{"formula": "BeCd2Se3", "sg": "Cc", "xc": "PET-OMat-S (machine-learned potential)", "K0 [GPa]": 52}
{"formula": "Ge3 Pt1 Sr1", "sg": "Fmm2", "xc": "SG4", "density of states within about 0.4 eV of the Fermi energy [states/eV per atom]": 0.312}
{"formula": "Al1 Pt1 Sn1", "sg": "F-43m", "xc": "PET-OMat-S (machine-learned potential)", "K0 [GPa]": 105}
{"formula": "Al2 As2 B1 P1", "sg": "P3m1", "xc": "HLE16", "remark": "doubtful", "average high-frequency dielectric constant": 8.727, "directionally averaged long-wavelength refractive index": 2.954}
{"formula": "Mg2 S1 Te4 Zn3", "sg": "R3m", "xc": "DFT (r2SCAN)", "V/N [Å3/atom]": 28}
{"formula": "anti-ThCr2Si2-type Gd2BiO2", "case": "+2% biaxial strain in the (001) plane, other dimensions held", "xc": "DFT (PBEsol)", "density of states within about 0.2 eV of the Fermi energy [states/eV per atom]": 0.147, "spin polarization near the Fermi level [%]": -11.20, "maximum atom-resolved spin moment [μ_B]": 6.837, "strain energy [meV atom⁻¹]": 9.561, "avg. in-plane stress (+ = tension) [GPa]": 3.628}
{"formula": "Cr3 N2", "sg": "R-3m", "case": "on the lattice of Mo3N2", "xc": "DFT (PBEsol)", "remark": "without LO-TO splitting", "ω_max(Γ) [cm-1]": 485}
{"formula": "As1 La1 Pt1", "sg": "P-6m2", "xc": "hybrid DFT (HSE06)", "density of states within about 0.2 eV of the Fermi energy [states/eV per atom]": 0.259, "Fermi velocity averaged over the Fermi surface [10⁵ m/s]": 3.940}
{"formula": "Au1 Ti1 Zn4", "sg": "P6/mmm", "xc": "DFT (r2SCAN)", "(ρλ)_c [10⁻¹⁶ Ω m²]": 8.588}
{"formula": "H1 K3 Te1", "sg": "Pm-3m", "xc": "PET-OMat-S+D3(BJ) (machine-learned potential)", "formation energy per atom [eV atom⁻¹]": -0.8}
{"formula": "Ni2Cu3Al2", "sg": "C2/m", "xc": "r²SCAN+rVV10", "formation energy per atom [eV atom⁻¹]": -0.3}
{"formula": "K1 S2 Sc1", "sg": "P-3m1", "xc": "DFT (PBEsol)", "orientationally averaged effective hole mass (harmonic average) [mₑ]": 0.466, "G_VRH [GPa]": 30.92, "Young's modulus (Voigt–Reuss–Hill average) [GPa]": 77.46, "C11 [GPa]": 99.38, "C12 [GPa]": 32.76}